Computed values

Crystal & Space group & System & Method & Remark & Substitution energy [eV] \\
\hline
W₄MoS₁₀ & R3m, rhombohedral & I replacing S (site 5 of 10), substituted fraction x = 1/30 & optPBE-vdW & doubtful: it includes the strain energy of another functional's geometry & 2.0 \\
Al₄Zr₂C₅ & R3̄m, rhombohedral & Ag replacing Zr, substituted fraction x = 1/6 & hybrid DFT (HSE06) & doubtful: it includes the strain energy of another functional's geometry & 7.7 \\
Mg₂AgAlTe₄ & I4̄2m, tetragonal & Cd replacing Al, substituted fraction x = 1/5 & hybrid DFT (HSE06) & doubtful: it includes the strain energy of another functional's geometry & 1.5 \\
Co₂Zr₃Si₄ & C2/m, monoclinic & Sc replacing Zr (13-fold site), substituted fraction x = 1/9 & DFT (r2SCAN) & - & 0.0 \\
Zr₅Sn₃Si & P6₃/mcm, hexagonal & Al replacing Si, substituted fraction x = 1/4 & r2SCAN+D3(BJ) & - & 1.1 \\
CrFeIr₂ & Pmm2, orthorhombic & Mn replacing Cr, substituted fraction x = 1/8 & DFT (r2SCAN) & doubtful: the cells may be in different spin or electronic states, so their differences needn't come from the stated change & -6.5 \\
Na₃GaF₆ & R3̄, rhombohedral & Pb replacing Ga, substituted fraction x = 1/4 & hybrid DFT (HSE06) & doubtful: it includes the strain energy of another functional's geometry & 4.2 \\
Cu6InGa & P-6m2 & Pd substituting for Cu (site 1 of 2), 1 in 36 & DFT-PBEsol & - & -0.8 \\
SiBi3S6 & Cmc21 & Ga substituting for Si, 1 in 4 & DFT (r2SCAN) & - & -0.8 \\
Rb4KF5 & I4/m & Cs substituting for Rb, 1 in 12 & hybrid DFT (HSE06) & doubtful: it includes the strain energy of another functional's geometry & 0.1 \\
W & Im3̄m, cubic & substitutional Zr, substituted fraction x = 1/32 & hybrid DFT (HSE06) & doubtful & 0.1 \\
Ag6ZnGa & P4/mmm & Ge substituting for Ga, 1 in 4 & DFT-PBEsol & - & 0.5 \\